DFT results

* CaZn2In (P4/mmm): GAM bulk modulus K 38 GPa
* BaBr$_2$Sr (R$\bar{3}$m): DFT-r2SCAN mean atomic volume 47.4 Å³/atom
* Al$_2$CuIr (P6$_3$mc): DFT-HSE06 theoretical bandgap energy 0.00 eV
* Al$_6$HfRu$_3$Ti$_2$ (Imm2): PBE0 (remark: doubtful: it includes the strain energy of another functional's geometry) mixing energy relative to TiRuAl$_2$ and HfRuAl$_2$ in the F$\bar{4}$3m structure 0.941 meV per atom
* Nb2CrMn (Fm-3m), -2% uniaxial strain along [001]: DFT-HSE06 (remark: without LO-TO splitting) highest-frequency Γ mode without LO–TO splitting 297 1/cm
* GaZr$_3$ (Pmmn): r2SCAN+SOC theoretical bandgap energy 0.00 eV
* Mg3ZnS4 (R3m): MS1 mean atomic volume 22.1 Å³/atom
* AuCo$_2$Fe$_2$Ti (Imm2): DFT-PBEsol (remark: doubtful) bulk modulus K 194 GPa